DFT results

Crystal; System; Functional; Remark; Result
(0001)-oriented wurtzite-phase ZnO, surface-hydroxylated to 5.6 bridging OH groups/nm²; "Br atom (in Br3Sn; bonded to Sn) of the adsorbed product of the step O-H* + SnBr4 → O-SnBr3* + HBr, surface concentration Γ = 0.92 nm⁻²"; HSE06 ΔSCF on r2SCAN+rVV10 geometries; "its lab check passed, but had no case like this; the slab has an unscreened polarization field; the slab's own field lowers the top's lines by roughly 0.2 eV against the substrate's; the product may have lower forms; less sure, as electrons probably drifted into a level that the hole pulls down"; Br 3d5/2 BE (vs. E_vac of the adsorbate-free surface, one-point calibration to experiment) 72.87 eV
Ru(0001), with a quarter layer of O in hcp hollows (2×2); "Br atom (in Br3Ti; bonded to Ti, and to Ru of the surface) of reacted TiBr4 (split into Br3Ti (on O and Ru) and Br (on Ru)), coverage 0.99 per nm²"; RPBE ΔSCF on r2SCAN+rVV10 geometries; "its lab check passed, but had no case like this; other products may be lower"; BE(Br 3d5/2) relative to the Fermi edge with single-line experimental calibration 69.05 eV
AlN(0001), with three F for every four top Al atoms; "Br atom (bonded to H, and to Al of the surface; donating an H bond to F) of intact adsorbed HBr, coverage 1.00 per nm²"; r2SCAN ΔSCF on r2SCAN+rVV10 geometries; "its lab check passed, but had no case like this; the slab has an unscreened polarization field; the slab's own field lowers the top's lines by roughly 0.55 eV against the substrate's; at best metastable, as a reacted form is lower; a bond of the surface opens"; Br 3d5/2 BE (vs. E_vac of the adsorbate-free surface, one-point calibration to experiment) 76.84 eV
clean (100) surface of TiN; Br atom (bonded to Ti of the surface) of adsorbed atomic Br, surface concentration Γ = 0.86 nm⁻²; RPBE ΔSCF on r2SCAN+rVV10 geometries; its lab check passed, but had no case like this; BE(Br 3d5/2) relative to the Fermi edge with single-line experimental calibration 68.54 eV
Si(100)-(2×1) with one OH and one H coadsorbed on each dimer in a non-alternating arrangement along the row; "Br atom (bonded to Ti; one of 4 alike) of intact adsorbed TiBr4, surface concentration Γ = 0.85 nm⁻²"; PBEsol ΔSCF on r2SCAN+rVV10 geometries; "its lab check passed, but had no case like this; the surface is metastable, as it has a lower form; less sure, as electrons probably drifted into a level that the hole pulls down"; Br 3d5/2 BE (vs. E_vac of the adsorbate-free surface, one-point calibration to experiment) 73.74 eV